Ca3SiO (Imma) | r2SCAN | ΔE$_{f}$ -1.64 eV atom⁻¹
MgB$_{2}$C$_{2}$ (Cmce) | r2SCAN | ΔE$_{f}$ -0.23 eV atom⁻¹
Y2Pt2O7 (Fd-3m) | r2SCAN | ΔE$_{f}$ -2.25 eV atom⁻¹